Compound  Space group  Theory  DOS at the Fermi level [per eV per atom]
Ag1 Sr4 Zn3  Pmm2  r2SCAN  0.78
Cr2 Ni5 Rh2  C2/m  r2SCAN  1.10
As1 Bi1 Hf2  P6₃/mmc  r2SCAN  0.24
Al3 Pd2 Sc2  C2/m  r2SCAN  0.60
BaCaN  R3m  r²SCAN+rVV10  0.33
Au7Zn2Al  C2/c  r2SCAN  0.26
Fe1 Zn5  Cmmm  r2SCAN  0.25
Ge13 Sb13 Te32  P1  r²SCAN+rVV10  0.16
Co3 Ga1 Ni12  P4/mmm  r2SCAN  0.88
BaScAs  P4/nmm  r²SCAN+rVV10  0.73
Gd1 Ir1 Os1 Si2  I4̄m2  r2SCAN  0.31
In4 Pt1  P4/mmm  r2SCAN  0.43
AgAu12In6  P-1  r2SCAN  0.33
Al4 Ni1 Rh3  P4/mmm  r2SCAN  0.38
Mg2 Ni3 Si1  P6₃/mmc  r2SCAN  0.42
Au2 La1 Pt3  P6/mmm  r2SCAN  0.45
Y6RhZn5  Cmmm  r2SCAN  0.64
Ag2 La1 Rh1  I4/mmm  r2SCAN  0.21
Hf2 N4 Ta1  Fd3̄m  r2SCAN  0.39
Fe1 Ge2 Pd1 Y1  I4̄m2  r2SCAN  0.39
Ga1 Hf1 Sc1 Zn1  F4̄3m  r2SCAN  0.42
Mg4NiPt5  P4/mmm  r2SCAN  0.45
BaMgAlSi2  I-4m2  r2SCAN  0.39
In5 Pd1 Y1  P4/mmm  r2SCAN  0.40
Ge1 Ir1 Ni14  Amm2  r2SCAN  1.08
Na3 Pa1 Se6 Y2  C2/m  r²SCAN+rVV10  0.41
Ag1 As4 Ca2 Cu3  P4̄m2  r2SCAN  0.31
Ge1 Ni5 Sc6  Immm  r2SCAN  0.67
Ag1 As1 Pd5  P4/mmm  r2SCAN  0.36
B2 Nb2 Ni3  Cmmm  r2SCAN  0.53
La6IrSn2  P-62m  r2SCAN  1.03
Nb2 Pd9 Zn1  P4/mmm  r2SCAN  0.22